N substituting for O, with F added, near the a-SiO2/a-InGaZnO4 interface, 6.5 Å from interface 1 on the amorphous InGaZnO4 side by HISS (remark: one site in one model; includes a wider rearrangement of the stack; a lower state of another sort isn't counted; an unsure charge correction; not checked against measurements) → detachment energy of fluorine as a free atom, with the charge state staying at +5 0.22 eV